Simulation summary

formula; symmetry; method; result
C₇H₄CuN₄O₃; P1̄, triclinic; r²SCAN+rVV10; enthalpy of formation -0.1 eV atom⁻¹
MnNb2O6; C2/m; r²SCAN+U; "effective hole mass along a direction tilted 18° from the normal to the a–b plane 7.0 m_0; m_h* (∥ b) 8.2 m_0"